| compound | symmetry | theory | ρ [g/cm³] | energy above the lowest-energy combination of other phases [meV/atom] | cohesive energy (E$_{coh}$) [eV atom⁻¹] | total density of states (TDOS) at E$_F$ [per eV per atom] |
|---|---|---|---|---|---|---|
| BaCd$_2$Ge$_2$ | I4/mmm | DFT (r2SCAN) | 6.71 | -11 | 2.81 | 0.17 |